{"formula": "Si(111) whose top-layer Si atoms each carry one H", "case": "etch step (*Si)3SiF + HF(g) + NH3(g) → (*Si)2SiF2 + *SiH + NH3(g) (HF breaking the Si-Si back bond, with NH3 as the proton's relay), surface unit cell of 1.15 nm²", "xc": "RPBE//r2SCAN+rVV10", "remark": "r2SCAN+rVV10 missed its lab check on barriers; a higher saddle may lie on the way; the saddle covers only a later part of the step; the saddle covers only part of the step", "reverse activation energy from the adsorbed products [eV]": 1.28}
{"formula": "α-cristobalite SiO2(101) with 4.9 single silanols per nm²", "case": "etch step (*NH)3SiF + HCl(g) → (*NH)2SiClF + *NH2 (HCl breaking the Si-N back bond; NH in place of three of the site's O neighbours), 1.63 nm² cell", "xc": "ωB97M-V//r2SCAN+rVV10 with a CCSD(T) cluster correction", "remark": "r2SCAN+rVV10 missed its lab check on barriers; a higher saddle may lie on the way; the saddle covers only a later part of the step; the saddle covers only part of the step", "reverse activation energy from an intermediate [eV]": 0.28}